Simulation summary

| compound | space group | case | theory | remark | net spin moment [μB/atom] |
|---|---|---|---|---|---|
| CsCuCoS2 | I-4m2 | +4.5% uniaxial deformation along [001], cell otherwise fixed | optB86b-vdW | - | 0.5 |
| Co7Sn | Fm-3m | - | DFT (r2SCAN) | - | 1.5 |
| Mn2NiPdAl4 | Pmmm | ε_biax = +4.5% in the (001) plane, all other strains zero | DFT (PBEsol) | - | 0.6 |
| MnRh2Al4 | P4/mmm | on the lattice of MnRh2Cd4 | DFT (r2SCAN) | - | 0.0 |
| HgCoC4N4Se4 | I-4 | ε_biax = -0.8% in the (001) plane | HISS | - | 0.2 |
| MnPt6Zn | P4/mmm | - | DFT (PBEsol) | - | 0.5 |
| PrNi5 | P6/mmm | ε_biax = +2.4% in the (0001) plane, all other strains zero | DFT (PBEsol) | doubtful | 0.0 |
| LiFeS2 | I-42d | - | AK13 | - | 0.0 |
| TaRhCoPt | Pmmm | -1% uniaxial deformation along [001] | DFT (PBEsol) | - | 0.2 |
| Mn2PbAl | P4/mmm | with the lattice vectors of Mn2GaAl | HLE17 | - | 1.5 |
| Mn4CoNi7Al4 | P-43m | - | DFT (r2SCAN) | - | 1.2 |
| Mn5Ni6Al | Immm | - | DFT (r2SCAN) | - | 2.0 |
| Cu2RhCo4Ni | P4/mmm | - | LDA (VWN) | - | 1.0 |
| CaNiAl3O7 | Cmme | - | DFT (r2SCAN) | - | 0.0 |
| tetragonal ZnV2O4 | - | ε_biax = +3% in the (100) plane | BEEF-vdW | - | 0.0 |
| MnPt2Ni4 | C2/m | - | DFT-LDA | - | 0.9 |